DFT results

Sc2Pt2Ga3Al [Cm], (010) surface, 4.2 Å film by HSE06 hybrid DFT (remark: doubtful: it includes the strain energy of another functional's geometry) -> surface energy 1.63 J/m2
orthorhombic lead telluride (PbTe2) [Pnnm], (001) facet, 4.7 Å thick film by SCAN (remark: doubtful: it includes the strain energy of another functional's geometry) -> surface energy 0.16 J/m2
monoclinic Tl5Cl3Br2(010) surface [C2/m], 4.4 Å thick film by DFT (PBEsol) -> surface energy 0.11 J/m2
monoclinic intermetallic FePt2Ni6(001) surface [C2/m], 14.4 Å thick film by EAM (force field) -> surface energy 3.17 J/m2
tetragonal europium nickel germanide (EuNiGe3) [I4mm], (100) facet, 8.6 Å thick film by SevenNet-l3i5 (machine-learned potential) -> surface energy 0.63 J/m2
BaAuSn [Imm2], (100) surface, 9.9 Å film by MS0 (remark: doubtful: it includes the strain energy of another functional's geometry) -> surface energy 0.71 J/m2
Heusler YAg2In(110) surface, 7.3 Å thick film by DFT-LDA (remark: doubtful: it includes the strain energy of another functional's geometry) -> surface energy 1.30 J/m2
monoclinic B4PAs2Sb(010) surface [Cm], 8.5 Å thick film by DFT (PBEsol) -> surface energy 1.57 J/m2
orthorhombic barium calcium cadmium arsenide (BaCaCdAs2) [Cmc2_1], (100) facet, 8.8 Å thick film by MACE-MPA-0 (machine-learned potential) -> surface energy 0.78 J/m2
rhombohedral intermetallic SrCa8Bi6(0001) surface [R-3], 14.5 Å thick film by HISS+SOC (remark: doubtful: it includes the strain energy of another functional's geometry) -> surface energy 0.44 J/m2
tetragonal intermetallic RhPd4Ni4(110) surface [I4/mmm], 11.2 Å thick film by r2SCAN meta-GGA -> surface energy 1.75 J/m2
Ag5Cu4 [Fmm2], (100) surface, 7.8 Å film by HSE12 (remark: doubtful: it includes the strain energy of another functional's geometry) -> surface energy 0.99 J/m2